Q: What does one-shot HSE06 on r²SCAN+rVV10 orbitals and geometries give for a free-standing ZrO<sub>2</sub> slab (parent phase: antipolar orthorhombic Pbca, orientation: (211), cation layers: 5) (orientation given for a 10.1 × 5.3 × 5.1 Å bulk cell, top and bottom each with 4 × (O exchanged for 2 F) per 91 Å²) (remark: not checked against measurements; the k-mesh can miss a band edge)?
A: The mean IE of the two faces is 9.00 eV, the χ (mean of both faces) is 3.41 eV and the computed VBM–CBM gap (counting any surface states) is 5.59 eV.

Task: estimate the HSE06 on r²SCAN+rVV10 geometries result for a free-standing (110) film of 2 cation layers cut from α-PbO2-type (Pbcn) GeO2 (indexed on a 4.3 × 5.3 × 4.8 Å cell, bare) (remark: not checked against measurements; the k-mesh can miss a band edge).
Answer: mean IE of the two faces 8.94 eV, χ (mean of both faces) 5.01 eV and computed VBM–CBM gap (counting any surface states) 3.92 eV